First-principles data

Y4HfN5 in I4 by DFT (r2SCAN) => E_form -1.97 eV per atom
monoclinic Rb2CuTaTe2Se2 in C2/c, No. 15 by r²SCAN+rVV10 => net magnetic moment μ 0.00 Bohr magnetons per atom
triclinic PbBiVO5 in P-1, No. 2 by DFT (r2SCAN) => theoretical energy band gap 3.00 eV
cubic CaZn3Ti4O12 in Im-3, No. 204 by DFT (r2SCAN) => mass per unit volume 5.01 g/cc, decomposition energy (negative if stable) 44 meV atom⁻¹, cohesive energy (E_coh) 5.77 eV per atom
Cs2Cd3Te4 in Ibam, start: r²SCAN by G₀W₀@r²SCAN => minimum direct G0W0 band gap (r2SCAN starting point) 2.97 eV, Eg,dir − Eg (G0W0 on r2SCAN) 0.00 eV [lab value: band gap = 2.45 eV (single crystal, direct, undoped)]
cubic Zn3BeS4 in P-43m, No. 215 by r²SCAN+rVV10 => E_form -1.02 eV per atom
hexagonal PtTl in P6/mmm, No. 191 by r²SCAN-L => mass per unit volume 14.70 g/cc, DOS(EF) 0.31 per eV per atom
rhombohedral LiBiO3 in R-3, No. 148 by hybrid DFT (HSE06) => theoretical energy band gap 2.88 eV [lab value: LiBiO3 (Pccn): optical gap = 1.8 eV (diffuse reflectance)]
monoclinic Lu16Zr15O51(PO4)N in Pm, No. 6 by DFT (r2SCAN) => mass per unit volume 6.17 g/cc, decomposition energy (negative if stable) 145 meV atom⁻¹, cohesive energy (E_coh) 7.22 eV per atom
cubic Mg16HfSi7O32 in P-43m, No. 215 by r²SCAN0 => E_form -3.11 eV per atom
rhombohedral La3O4 in R-3m, No. 166 by DFT (r2SCAN) => atomic volume 16.9 Å^3/atom
Li10Mg2O7 in C2/m, (11-1) surface by DFT (r2SCAN) => r2SCAN-calculated energy of nondissociative adsorption of H2 -0.10 eV
monoclinic SrTiSiO5(001) slab in P2_1/c, No. 14 by DFT (r2SCAN) => IP 6.62 eV
tetragonal HfPt5Zn2 in I4/mmm, No. 139 by DFT (r2SCAN) => mass per unit volume 17.59 g/cc, decomposition energy (negative if stable) 32 meV atom⁻¹, cohesive energy (E_coh) 5.57 eV per atom, DOS(EF) 0.34 per eV per atom
monoclinic Na2ZnZrSe4 in Cm, No. 8 by r²SCAN+rVV10 => net magnetic moment μ 0.00 Bohr magnetons per atom
trigonal HfSi2N4 in P-3m1, No. 164, neutral nitrogen vacancy, in the nitrogen-rich limit by DFT (r2SCAN) => defect formation enthalpy ΔHf 3.93 eV